Computed values

## a-InGaZnO4 (low density, 5.53 g/cc), Zn atom (bonded to 5 O; 3.85 Å from the defect) at interstitial H (charge +1; as a hydroxyl; nearest metals In at 2.6 Å, In at 2.7 Å, Zn at 2.8 Å, Zn at 3.0 Å and In at 3.1 Å)
HSE06 on r²SCAN geometries results
remark: such values missed their lab check; a learned potential made the glass
⁶⁷Zn quadrupole coupling constant (C_Q): -15.8 MHz